Computed values

h-boron nitride, boron vacancy, lattice parameters fixed at measured values, defect charge -1, total spin 1, approximate point group D3h | DD-PBE0 on HSE06 geometries (remark: such values missed their lab check; not corrected for spin contamination) | electron spin dipole-dipole part of the fine-structure parameter D 2677 MHz | spin-spin ZFS parameter abs(ESS) 0.00 MHz
non-crystalline In–Ga–Zn oxide with [In]:[Ga]:[Zn] = 1:3:2, Zn atom (bonded to 4 O at 1.92 to 2.02 Å), no defects, quench #3 | HSE06 on r²SCAN geometries (remark: such values missed their lab check; a learned potential made the glass; the sign means little, as η is near 1) | ⁶⁷Zn quadrupolar coupling constant C_Q -14.9 MHz
4H-silicon carbide [P6_3mc], boron at the silicon position, 4H phase, 1×10²⁰ cm⁻³ defects on Si h sites, charge state -1, without free-carrier scattering, orientationally averaged | PBEsol (partly with r²SCAN force constants) + T-matrix and Boltzmann transport (remark: the same calculation in r2SCAN missed its lab check on dopants that give free carriers; the defect's scattering is probably a little low) | κ_lat at room temperature with the defect modeled as a pure force-constant perturbation 385 W/(m K)
an isolated pair of neutral C and Sn atoms, lowest electronic state found | scalar-relativistic r²SCAN | HOMO eigenvalue at an interatomic distance of 1.6 Å -5.95 eV | HOMO eigenvalue at an interatomic distance of 1.8 Å -5.41 eV
wet-etch step in which HCl in water breaks the Ge-O bond of the GeO2 cluster model Ge(OH)3-OGe(OH)3, 3 extra explicit H2O, [preassociated etchant] = 1 M, associative mechanism | ωB97M-V/SMD//B3LYP-D4 (remark: this method missed its lab check) | electronic energy of the reactant complex relative to the isolated reactants -70.8 kJ mol⁻¹ | ΔE_elec of TS1 (Ge-Cl formation) vs. separated reactants -52.9 kJ mol⁻¹ | electronic energy ΔE of the first intermediate (an adduct) with the separated reactants as zero -54.7 kJ mol⁻¹ | electronic energy of the second transition state (hydrogen transfer) with respect to the isolated reactants -47.9 kJ mol⁻¹ | ΔE_elec of INT2 (adduct) vs. separated reactants -56.9 kJ mol⁻¹ | electronic energy of TS3 (Ge-O bond cleavage) relative to the separated reactants -50.7 kJ mol⁻¹
gas-phase reaction TiBr3 → TiBr2 + Br | a collision-limit estimate on ωB97M(2)//PBE0-D3(BJ) with Lindemann falloff (remark: not checked against measurements) | log₁₀ kub (s⁻¹), upper bound at T = 300 °C and p(N2) = 100 Pa -19.4
the aqueous conversion of [FeCl3(H2O)2]⁻ (trigonal bipyramidal, quintet) to [FeCl3(H2O)3]⁻ (octahedral, quintet), balanced by liquid water | r²SCAN-D4/SMD//B3LYP-D4 with no outer waters (remark: not checked against measurements) | standard Gibbs free energy change at 25 °C 21.2 kJ mol⁻¹
wurtzite-type Al0.75Sc0.25N(0001) capacitor with N-terminated TaN(111) electrodes at zero bias, single-domain film of 8 cation layers, zigzag-chain ordering of the minority cation, abrupt interfaces, rocksalt TaN coherently strained to the film | LDA on r²SCAN+rVV10 geometries (remark: not checked against measurements; an electrode reconstructed) | electric field across the film thickness (negative when opposing the polarisation) 2.2 MV/cm